Task: estimate the r²SCAN result for Cu2 Ge1 In3 (space group P-4m2).
Answer: current spin polarization P (majority minus minority) 0.00 %, smallest principal plasma frequency 6.41 eV, highest Drude plasma frequency along any direction 7.05 eV, ρλ product 11.6 10⁻¹⁶ Ω m², ρ × λ (best axis) 11.1 10⁻¹⁶ Ω m² and ρλ figure of merit along the least favorable axis 12.7 10⁻¹⁶ Ω m²

Q: What does r²SCAN give for Mo1 Ta1 (space group Cmmm)?
A: The current spin polarization P (majority minus minority) is 0.00 %, the smallest principal plasma frequency is 5.85 eV, the highest Drude plasma frequency along any direction is 7.23 eV, the ρλ product is 8.5 10⁻¹⁶ Ω m², the ρ × λ (best axis) is 7.2 10⁻¹⁶ Ω m² and the ρλ figure of merit along the least favorable axis is 11.0 10⁻¹⁶ Ω m².

Task: estimate the r²SCAN+rVV10 result for In1 Mg1 N2 (space group I-42d).
Answer: current spin polarization P (majority minus minority) -100 %, root mean square Fermi velocity 2.85 10⁵ m/s, smallest principal plasma frequency 2.43 eV, ρλ product 22.8 10⁻¹⁶ Ω m², ρ × λ (best axis) 21.2 10⁻¹⁶ Ω m² and ρλ figure of merit along the least favorable axis 26.9 10⁻¹⁶ Ω m²

Task: estimate the r²SCAN+rVV10 result for F1 In4 O6 (space group P-43m).
Answer: current spin polarization P (majority minus minority) -98 %, root mean square Fermi velocity 2.68 10⁵ m/s, smallest principal plasma frequency 2.25 eV, ρλ product 28.2 10⁻¹⁶ Ω m², ρ × λ (best axis) 28.2 10⁻¹⁶ Ω m² and ρλ figure of merit along the least favorable axis 28.2 10⁻¹⁶ Ω m²

Q: What does r²SCAN give for Bi2InO6 (space group P42/mnm)?
A: The current spin polarization P (majority minus minority) is 0.00 %, the smallest principal plasma frequency is 2.17 eV, the highest Drude plasma frequency along any direction is 2.77 eV, the ρλ product is 34.4 10⁻¹⁶ Ω m², the ρ × λ (best axis) is 29.9 10⁻¹⁶ Ω m² and the ρλ figure of merit along the least favorable axis is 49.3 10⁻¹⁶ Ω m².

Task: estimate the r²SCAN result for TaBeB (space group I41md).
Answer: current spin polarization P (majority minus minority) 0.00 %, smallest principal plasma frequency 2.08 eV, highest Drude plasma frequency along any direction 2.23 eV, ρλ product 70.4 10⁻¹⁶ Ω m², ρ × λ (best axis) 69.4 10⁻¹⁶ Ω m² and ρλ figure of merit along the least favorable axis 72.3 10⁻¹⁶ Ω m²

Q: What does r²SCAN+rVV10 give for Cl3 Ge1 (space group R-3c)?
A: The current spin polarization P (majority minus minority) is 0.00 %, the root mean square Fermi velocity is 3.29 10⁵ m/s, the smallest principal plasma frequency is 2.22 eV, the ρλ product is 32.3 10⁻¹⁶ Ω m², the ρ × λ (best axis) is 26.8 10⁻¹⁶ Ω m² and the ρλ figure of merit along the least favorable axis is 35.9 10⁻¹⁶ Ω m².

Task: estimate the r²SCAN result for Al1 Ge3 O8 (space group Immm).
Answer: current spin polarization P (majority minus minority) 0.00 %, smallest principal plasma frequency 1.93 eV, highest Drude plasma frequency along any direction 1.98 eV, ρλ product 28.6 10⁻¹⁶ Ω m², ρ × λ (best axis) 26.7 10⁻¹⁶ Ω m² and ρλ figure of merit along the least favorable axis 32.8 10⁻¹⁶ Ω m²

Task: estimate the r²SCAN result for Hf13Zr4C8 (space group P3m1).
Answer: current spin polarization P (majority minus minority) 0.00 %, smallest principal plasma frequency 0.78 eV, highest Drude plasma frequency along any direction 3.18 eV, ρλ product 23.9 10⁻¹⁶ Ω m², ρ × λ (best axis) 16.6 10⁻¹⁶ Ω m² and ρλ figure of merit along the least favorable axis 208.1 10⁻¹⁶ Ω m²

Q: What does r²SCAN give for Au5 Cd1 Si1 (space group Cm)?
A: The current spin polarization P (majority minus minority) is 0.00 %, the smallest principal plasma frequency is 5.11 eV, the highest Drude plasma frequency along any direction is 6.23 eV, the ρλ product is 15.8 10⁻¹⁶ Ω m², the ρ × λ (best axis) is 13.4 10⁻¹⁶ Ω m² and the ρλ figure of merit along the least favorable axis is 18.9 10⁻¹⁶ Ω m².

Q: What does r²SCAN give for Co1 Ho1 Si1 (space group Pnma)?
A: The current spin polarization P (majority minus minority) is 0.00 %, the smallest principal plasma frequency is 1.91 eV, the highest Drude plasma frequency along any direction is 2.54 eV, the ρλ product is 22.6 10⁻¹⁶ Ω m², the ρ × λ (best axis) is 18.2 10⁻¹⁶ Ω m² and the ρλ figure of merit along the least favorable axis is 29.5 10⁻¹⁶ Ω m².

Task: estimate the r²SCAN result for Ba4ScNb3O12 (space group Im-3m).
Answer: current spin polarization P (majority minus minority) 14 %, smallest principal plasma frequency 3.05 eV, highest Drude plasma frequency along any direction 3.05 eV, ρλ product 23.0 10⁻¹⁶ Ω m², ρ × λ (best axis) 23.0 10⁻¹⁶ Ω m² and ρλ figure of merit along the least favorable axis 23.0 10⁻¹⁶ Ω m²

Q: What does r²SCAN give for IrTe2 (space group Pnma)?
A: The current spin polarization P (majority minus minority) is 0.00 %, the smallest principal plasma frequency is 0.83 eV, the highest Drude plasma frequency along any direction is 2.84 eV, the ρλ product is 51.2 10⁻¹⁶ Ω m², the ρ × λ (best axis) is 27.3 10⁻¹⁶ Ω m² and the ρλ figure of merit along the least favorable axis is 199.6 10⁻¹⁶ Ω m².

Task: estimate the r²SCAN result for Ag3 In1 Zn3 (space group I4mm).
Answer: current spin polarization P (majority minus minority) 0.00 %, smallest principal plasma frequency 6.64 eV, highest Drude plasma frequency along any direction 8.06 eV, ρλ product 11.5 10⁻¹⁶ Ω m², ρ × λ (best axis) 10.4 10⁻¹⁶ Ω m² and ρλ figure of merit along the least favorable axis 14.4 10⁻¹⁶ Ω m²

Q: What does r²SCAN give for Hf3 Li1 N4 (space group Pm-3m)?
A: The current spin polarization P (majority minus minority) is 0.00 %, the smallest principal plasma frequency is 5.34 eV, the highest Drude plasma frequency along any direction is 5.34 eV, the ρλ product is 17.7 10⁻¹⁶ Ω m², the ρ × λ (best axis) is 17.7 10⁻¹⁶ Ω m² and the ρλ figure of merit along the least favorable axis is 17.7 10⁻¹⁶ Ω m².

Q: What does r²SCAN give for N3 Ti1 V5 (space group Cm)?
A: The current spin polarization P (majority minus minority) is 0.00 %, the smallest principal plasma frequency is 3.12 eV, the highest Drude plasma frequency along any direction is 3.79 eV, the ρλ product is 14.2 10⁻¹⁶ Ω m², the ρ × λ (best axis) is 11.9 10⁻¹⁶ Ω m² and the ρλ figure of merit along the least favorable axis is 16.0 10⁻¹⁶ Ω m².

Q: What does r²SCAN give for Sb2 Sn5 (space group R-3m)?
A: The current spin polarization P (majority minus minority) is 0.00 %, the smallest principal plasma frequency is 6.28 eV, the highest Drude plasma frequency along any direction is 9.77 eV, the ρλ product is 8.8 10⁻¹⁶ Ω m², the ρ × λ (best axis) is 7.2 10⁻¹⁶ Ω m² and the ρλ figure of merit along the least favorable axis is 16.1 10⁻¹⁶ Ω m².

Task: estimate the r²SCAN+rVV10 result for La1 O1 Te2 (space group Cmcm).
Answer: current spin polarization P (majority minus minority) 0.00 %, root mean square Fermi velocity 15.89 10⁵ m/s, smallest principal plasma frequency 0.24 eV, ρλ product 17.5 10⁻¹⁶ Ω m², ρ × λ (best axis) 11.3 10⁻¹⁶ Ω m² and highest Drude plasma frequency along any direction 8.60 eV

Task: estimate the r²SCAN result for Ni2Si (space group Pnma).
Answer: current spin polarization P (majority minus minority) 0.00 %, smallest principal plasma frequency 4.16 eV, highest Drude plasma frequency along any direction 4.50 eV, ρλ product 11.6 10⁻¹⁶ Ω m², ρ × λ (best axis) 10.5 10⁻¹⁶ Ω m² and ρλ figure of merit along the least favorable axis 12.9 10⁻¹⁶ Ω m²

Q: What does r²SCAN give for Al1 O3 Sr1 (space group Pm-3m)?
A: The current spin polarization P (majority minus minority) is -100 %, the smallest principal plasma frequency is 3.02 eV, the highest Drude plasma frequency along any direction is 3.02 eV, the ρλ product is 15.8 10⁻¹⁶ Ω m², the ρ × λ (best axis) is 15.8 10⁻¹⁶ Ω m² and the ρλ figure of merit along the least favorable axis is 15.8 10⁻¹⁶ Ω m².

Q: What does r²SCAN+rVV10 give for Y4Te3I (space group Cmmm)?
A: The current spin polarization P (majority minus minority) is 0.00 %, the root mean square Fermi velocity is 4.91 10⁵ m/s, the smallest principal plasma frequency is 2.53 eV, the ρλ product is 22.5 10⁻¹⁶ Ω m², the ρ × λ (best axis) is 14.4 10⁻¹⁶ Ω m² and the ρλ figure of merit along the least favorable axis is 39.5 10⁻¹⁶ Ω m².

Task: estimate the r²SCAN result for Cu3 Sc1 Ti1 (space group I4mm).
Answer: current spin polarization P (majority minus minority) -56 %, smallest principal plasma frequency 3.30 eV, highest Drude plasma frequency along any direction 3.70 eV, ρλ product 15.0 10⁻¹⁶ Ω m², ρ × λ (best axis) 14.1 10⁻¹⁶ Ω m² and ρλ figure of merit along the least favorable axis 17.3 10⁻¹⁶ Ω m²

Task: estimate the r²SCAN result for P1 S3 V5 (space group Cm).
Answer: current spin polarization P (majority minus minority) 0.00 %, smallest principal plasma frequency 1.39 eV, highest Drude plasma frequency along any direction 2.18 eV, ρλ product 31.7 10⁻¹⁶ Ω m², ρ × λ (best axis) 21.3 10⁻¹⁶ Ω m² and ρλ figure of merit along the least favorable axis 50.0 10⁻¹⁶ Ω m²

Task: estimate the r²SCAN result for Pt1 Y1 (space group Cmcm).
Answer: current spin polarization P (majority minus minority) 0.00 %, smallest principal plasma frequency 3.84 eV, highest Drude plasma frequency along any direction 5.95 eV, ρλ product 11.7 10⁻¹⁶ Ω m², ρ × λ (best axis) 8.7 10⁻¹⁶ Ω m² and ρλ figure of merit along the least favorable axis 20.5 10⁻¹⁶ Ω m²

Q: What does r²SCAN give for Bi3TeO7 (space group C2221)?
A: The current spin polarization P (majority minus minority) is 0.00 %, the smallest principal plasma frequency is 0.64 eV, the highest Drude plasma frequency along any direction is 2.22 eV, the ρλ product is 76.7 10⁻¹⁶ Ω m², the ρ × λ (best axis) is 30.2 10⁻¹⁶ Ω m² and the ρλ figure of merit along the least favorable axis is 347.1 10⁻¹⁶ Ω m².

Task: estimate the r²SCAN+rVV10 result for Bi1 In2 Se1 (space group I41/amd).
Answer: current spin polarization P (majority minus minority) 0.00 %, root mean square Fermi velocity 9.58 10⁵ m/s, smallest principal plasma frequency 4.72 eV, ρλ product 19.6 10⁻¹⁶ Ω m², ρ × λ (best axis) 18.0 10⁻¹⁶ Ω m² and ρλ figure of merit along the least favorable axis 23.9 10⁻¹⁶ Ω m²

Task: estimate the r²SCAN result for N4 Ta3 W1 (space group P-6m2).
Answer: current spin polarization P (majority minus minority) 0.00 %, smallest principal plasma frequency 4.16 eV, highest Drude plasma frequency along any direction 4.47 eV, ρλ product 12.9 10⁻¹⁶ Ω m², ρ × λ (best axis) 12.6 10⁻¹⁶ Ω m² and ρλ figure of merit along the least favorable axis 13.6 10⁻¹⁶ Ω m²

Q: What does r²SCAN give for Cu3 Ga3 Mo1 (space group R-3m)?
A: The current spin polarization P (majority minus minority) is 0.00 %, the smallest principal plasma frequency is 2.05 eV, the highest Drude plasma frequency along any direction is 2.88 eV, the ρλ product is 28.2 10⁻¹⁶ Ω m², the ρ × λ (best axis) is 19.9 10⁻¹⁶ Ω m² and the ρλ figure of merit along the least favorable axis is 35.6 10⁻¹⁶ Ω m².

Task: estimate the r²SCAN+rVV10 result for Sn2As (space group P-3m1).
Answer: current spin polarization P (majority minus minority) 0.00 %, root mean square Fermi velocity 12.69 10⁵ m/s, smallest principal plasma frequency 8.31 eV, ρλ product 8.9 10⁻¹⁶ Ω m², ρ × λ (best axis) 8.1 10⁻¹⁶ Ω m² and ρλ figure of merit along the least favorable axis 9.4 10⁻¹⁶ Ω m²

Task: estimate the r²SCAN result for I2 La4 Te3 (space group P-3m1).
Answer: current spin polarization P (majority minus minority) 0.00 %, smallest principal plasma frequency 0.34 eV, highest Drude plasma frequency along any direction 3.52 eV, ρλ product 31.2 10⁻¹⁶ Ω m², ρ × λ (best axis) 21.0 10⁻¹⁶ Ω m² and root mean square Fermi velocity 4.73 10⁵ m/s

Task: estimate the r²SCAN result for Ge1 Mg1 (space group Cmcm).
Answer: current spin polarization P (majority minus minority) 0.00 %, smallest principal plasma frequency 2.18 eV, highest Drude plasma frequency along any direction 5.82 eV, ρλ product 31.4 10⁻¹⁶ Ω m², ρ × λ (best axis) 15.3 10⁻¹⁶ Ω m² and ρλ figure of merit along the least favorable axis 68.0 10⁻¹⁶ Ω m²

Q: What does r²SCAN give for L21 Ni2ZnGe?
A: The current spin polarization P (majority minus minority) is 0.00 %, the smallest principal plasma frequency is 6.94 eV, the highest Drude plasma frequency along any direction is 6.94 eV, the ρλ product is 7.2 10⁻¹⁶ Ω m², the ρ × λ (best axis) is 7.2 10⁻¹⁶ Ω m² and the ρλ figure of merit along the least favorable axis is 7.2 10⁻¹⁶ Ω m².